- wurtzite AlN (P63mc), vacancy of Al next to interstitial H, charge -2: r2SCAN meta-GGA (remark: such values missed their lab check, which had only other elements) initial-state Al 2p binding-energy shift from the perfect crystal (mean over 3 atoms 2.7 Å from the defect's centre) -0.70 eV, initial-state Al 2p binding-energy shift from the perfect crystal (one atom 3.0 Å from the defect's centre) -1.22 eV, initial-state Al 2p binding-energy shift from the perfect crystal (mean over 4 atoms 3.1 Å from the defect's centre) -1.33 eV, initial-state Al 2p binding-energy shift from the perfect crystal (mean over 2 atoms 3.3 Å from the defect's centre) -1.25 eV, initial-state Al 2p binding-energy shift from the perfect crystal (mean over 2 atoms 3.5 Å from the defect's centre) -1.35 eV
- gas-phase reaction SiH3(CH2SiMe3) → SiH3 + CH2SiMe3: a collision-limit estimate on ωB97M(2)//PBE0-D3(BJ) (remark: not checked against measurements) log10 of an upper bound on the high-pressure rate constant in s⁻¹ (200 °C) -22.1, log10 of an upper bound on the high-pressure rate constant in s⁻¹ (300 °C) -14.9, log10 of an upper bound on the high-pressure rate constant in s⁻¹ (400 °C) -9.8